According to GFN1-xTB (tight binding), Cu7Si in Fm-3m, #225 (-1% uniaxial strain along [110]) has a strain energy Es of 0.246 meV per atom and a uniaxial stress σ (positive in tension) of -0.663 GPa.

At the r²SCAN level, ordered Mg0.2Cd0.8O in I4/m, #87 (+2% biaxial strain in the (100) plane) shows a strain energy Es of 6.434 meV per atom and a half-trace of the in-plane stress tensor (compression negative) of 3.996 GPa.

According to PBEsol, orthorhombic WSnO4 (+1% biaxial strain in the (001) plane) has a strain energy Es of 1.265 meV per atom and a half-trace of the in-plane stress tensor (compression negative) of 1.441 GPa.

At the PET-MAD-S 1.6+D3(BJ) (machine-learned potential) level, tetragonal PbTiO3 (+2% biaxial strain in the (110) plane) (remark: doubtful: it relaxed to a cell whose proportions differ from the given one's by over 8%) shows a strain energy Es of 5.841 meV per atom and a half-trace of the in-plane stress tensor (compression negative) of 3.600 GPa.

According to MACE-MPA-0 (machine-learned potential), Li3Tl2Br5 in C2/m, #12 (+1% biaxial strain in the (001) plane, other dimensions held) has a strain energy Es of 0.757 meV per atom and a half-trace of the in-plane stress tensor (compression negative) of 0.406 GPa.

According to r²SCAN, BaPbF6 in R-3, #148 (+2.25% shear strain between [1-100] and [0001]) has a strain energy Es of 0.369 meV per atom and a shear stress of 0.351 GPa.

According to r²SCAN, ordered LiTaSe0.5S1.5 in P3m1, #156 (-1.5% uniaxial strain along [1-100]) has a strain energy Es of 2.200 meV per atom and a uniaxial stress σ (positive in tension) of -2.924 GPa.

According to r2SCAN+D3(BJ), Na2PdH6 in Fm-3m, #225 (+3% uniaxial strain along [001]) has a strain energy Es of 1.145 meV per atom and a uniaxial stress σ (positive in tension) of 1.208 GPa.